Au2 Ba1 Nb1 S4 [P1, no. 1] was studied in DFT (r2SCAN) (remark: the magnetic order is undecided), where its maximum on-site magnetic moment equals 0.22 Bohr magnetons, its magnitude of the spin polarization at the Fermi level equals 2 % and its energy gain of the FM state over the most stable alternative spin configuration equals 0.0 meV per magnetic atom.

Bi2NiHfO6 [R-3m] was studied in r2SCAN+U+rVV10, where its maximum on-site magnetic moment equals 1.71 Bohr magnetons, its μ0M equals 0.00 T and its energy gain of the FM state over the most stable alternative spin configuration equals -6 meV per magnetic atom.

Within r2SCAN+rVV10, Ho1 Mn1 P1 S1 [P4/nmm, no. 129] (remark: 4f moments left out) is found to have a maximum on-site magnetic moment of 3.99 Bohr magnetons, a μ0M of 0.00 T, a magnitude of the spin polarization at the Fermi level of 0.00 % and an energy gain of the FM state over the most stable alternative spin configuration of -153 meV per magnetic atom.

Within DFT (r2SCAN), Sr5C2Te [Cm] is found to have a maximum on-site magnetic moment of 0.10 Bohr magnetons, a μ0M of 0.02 T and a magnitude of the spin polarization at the Fermi level of 43 %.

Within r2SCAN+rVV10, F8 Ge1 Ir1 [P21212, no. 18] is found to have a maximum on-site magnetic moment of 0.83 Bohr magnetons, a μ0M of 0.00 T and an energy gain of the FM state over the most stable alternative spin configuration of -3 meV per magnetic atom.

C3 Ca1 Zr5 [P2/c, no. 13] was studied in DFT (r2SCAN) (remark: the magnetic order is undecided), where its maximum on-site magnetic moment equals 0.17 Bohr magnetons, its μ0M equals 0.02 T and its magnitude of the spin polarization at the Fermi level equals 2 %.

Within DFT (r2SCAN), Al3 Mn1 Y2 [R-3m, no. 166] is found to have a maximum on-site magnetic moment of 3.73 Bohr magnetons, a μ0M of 0.34 T, a magnitude of the spin polarization at the Fermi level of 35 % and an energy gain of the FM state over the most stable alternative spin configuration of 7 meV per magnetic atom.

VO [P63/mmc] was studied in r2SCAN+U, where its maximum on-site magnetic moment equals 2.11 Bohr magnetons, its μ0M equals 0.00 T and its energy gain of the FM state over the most stable alternative spin configuration equals -508 meV per magnetic atom.

NiPdF4 [Pnc2] was studied in r2SCAN+U, where its maximum on-site magnetic moment equals 1.73 Bohr magnetons, its μ0M equals 0.00 T and its energy gain of the FM state over the most stable alternative spin configuration equals -43 meV per magnetic atom.

Within r2SCAN+U, O9 Re1 Sr3 Ti2 [P-3m1, no. 164] is found to have a maximum on-site magnetic moment of 1.17 Bohr magnetons, a μ0M of 0.00 T and an energy gain of the FM state over the most stable alternative spin configuration of -141 meV per magnetic atom.

Within r2SCAN+rVV10, Co2 H2 Mn3 O12 Si1 [Pm, no. 6] is found to have a maximum on-site magnetic moment of 2.41 Bohr magnetons, a μ0M of 0.00 T and an energy gain of the FM state over the most stable alternative spin configuration of -35 meV per magnetic atom.

Within r2SCAN+rVV10, IrO3F [Imma] (remark: the magnetic order is undecided) is found to have a maximum on-site magnetic moment of 0.56 Bohr magnetons, a μ0M of 0.18 T, a magnitude of the spin polarization at the Fermi level of 15 % and an energy gain of the FM state over the most stable alternative spin configuration of -1 meV per magnetic atom.